Calculated properties

hexagonal HfTaAlC in P6_3mc; r2SCAN meta-GGA; calculated E_g 0.00 eV
orthorhombic Y2InGaGe in Pmc2_1; r2SCAN meta-GGA; calculated E_g 0.00 eV
o-LuFeO3; r2SCAN meta-GGA; calculated E_g 1.67 eV [lab value: optical gap = 2.06 eV (orthorhombic perovskite, powder, direct-transition Tauc fit, UV-vis absorbance)]
monoclinic Pb4(CO3)I6·H2O in P2_1/m; HSE06 hybrid DFT; calculated E_g 2.86 eV